First-principles data

Within DFT-r2SCAN, trigonal GaCu6Y2 (P-3m1) is found to have a plasma frequency of 4.31 eV, a root mean square (RMS) electron velocity on the Fermi surface of 5.05 ×10⁵ m/s, a ρ0λ product of 15.2 ×10⁻¹⁶ Ω m², a smallest intraband plasma frequency of 4.13 eV, a maximum Drude plasma frequency of 4.66 eV and a ρ × λ (best axis) of 13.7 ×10⁻¹⁶ Ω m².
Within DFT-r2SCAN, monoclinic SnY6As3S2 (C2/m) is found to have a plasma frequency of 3.20 eV, a root mean square (RMS) electron velocity on the Fermi surface of 6.52 ×10⁵ m/s, a ρ0λ product of 32.8 ×10⁻¹⁶ Ω m², a smallest intraband plasma frequency of 2.87 eV, a maximum Drude plasma frequency of 3.56 eV and a ρ × λ (best axis) of 26.2 ×10⁻¹⁶ Ω m².